Computed values

CsLiB2Br8 (space group R-3, no. 148) by r²SCAN+rVV10 → B–Br nearest-neighbor distance 2.02 Å, Li–Br nearest-neighbor distance 2.78 Å, Cs–Br nearest-neighbor distance 3.71 Å
PbLaInCl6 (space group P-31c, no. 163) by r²SCAN+rVV10 → La–Cl nearest-neighbor distance 2.80 Å, Pb–Cl nearest-neighbor distance 2.89 Å, In–Cl nearest-neighbor distance 3.14 Å
MnFe4 (space group Fmmm, no. 69) by r2SCAN meta-GGA → Fe–Fe nearest-neighbor distance 2.47 Å, Mn–Mn nearest-neighbor distance 2.51 Å
CaPt4Ga2Al (space group R-3m, no. 166) by r2SCAN meta-GGA → Pt–Al nearest-neighbor distance 2.42 Å, Pt–Ga nearest-neighbor distance 2.49 Å, Ca–Pt nearest-neighbor distance 3.12 Å
Li3Pu2Br8 (space group P-1, no. 2) by r²SCAN+rVV10 → Li–Br nearest-neighbor distance 2.65 Å, Pu–Br nearest-neighbor distance 2.88 Å
Nb3AuZn (space group P213, no. 198) by r2SCAN meta-GGA → Au–Zn nearest-neighbor distance 2.61 Å, Nb–Zn nearest-neighbor distance 2.80 Å
BaSrCuGe2Si (space group Fmmm) by r2SCAN meta-GGA → Cu–Si nearest-neighbor distance 2.29 Å, Cu–Ge nearest-neighbor distance 2.42 Å, Sr–Ge nearest-neighbor distance 3.38 Å, Ba–Si nearest-neighbor distance 3.45 Å
TiNiRhPt (space group Pmmm) by r2SCAN meta-GGA → Ni–Pt nearest-neighbor distance 2.63 Å, Ti–Rh nearest-neighbor distance 2.63 Å